Calculated properties

At the PET-MAD-S 1.6 (machine-learned potential) level, the Mg-Ta-Rh compound Mg3TaRh4 (space group No. 166) shows a shear modulus (Hill average) of 80.49 GPa, a Young's modulus (Hill average) of 203.1 GPa, an elastic constant C11 of 256.2 GPa, an elastic constant C12 of 91.34 GPa, an elastic constant C13 of 81.90 GPa and an elastic constant C33 of 253.9 GPa.
According to MVS, Y2SSe2 (space group No. 71) (+1.5% biaxial strain in the (100) plane) has a computed smallest direct gap of 2.169 eV.
At the HSE level, CaZn4S5 (space group I-4m2) (on the lattice of CaZn4Se5) shows a computed smallest direct gap of 2.719 eV.
At the HSE level, the Mg-Sc-Au compound MgSc2Au (space group No. 123) shows an elastic Debye temperature of 328.2 K.
According to r²SCAN, Y3AlO (yttrium aluminum oxide) (space group No. 221) (remark: without LO-TO splitting) has a highest zone-center phonon frequency of 416 cm⁻¹.
At the GGA-PBEsol level, Ca2IrGaN (calcium iridium gallium nitride) (space group No. 123) (remark: without LO-TO splitting) shows a highest zone-center phonon frequency of 828 cm⁻¹.
At the PET-OMAD-S (machine-learned potential) level, VAgSi2 (space group P4/mmm) shows a volume of 14.2 Å³ per atom.
According to GGA-PBEsol, Sn2CN4 (space group No. 41) (-1.2% uniaxial strain along [001]) has a volume of 18.8 Å³ per atom.